Computed values

Task: estimate the HSE06 ΔSCF on r²SCAN+rVV10 geometries result for a surface Ga atom (bonded to 4 O; 0.5 Å below the adsorbate-free surface's top heavy atom) beside reacted BCl3 (split into BCl2 (on Ga and O) and Cl (on Ga)) on clean β-Ga2O3(010) surface (adsorbate coverage of 0.73 per nm²) (remark: its lab check passed, but had no case like this; the surface is metastable, as it has a lower form; other products may be lower).
Answer: Ga 2p3/2 CLS relative to the substrate component 0.92 eV